Computed values

A Zn atom (bonded to 4 O; 2.49 Å from the defect) at interstitial H (charge +1; as a hydroxyl; nearest metals Zn at 2.4 Å, Zn at 2.5 Å, Zn at 2.5 Å, Zn at 2.6 Å and Zn at 2.6 Å) in amorphous Ga-Zn-O with Ga:Zn = 1:5 was studied in r²SCAN (remark: such values missed their lab check; a learned potential made the glass; the sign means little, as η is near 1), where its ⁶⁷Zn quadrupole coupling C_Q (eQV_zz/h) equals -11.2 MHz and its quadrupolar asymmetry equals 0.91.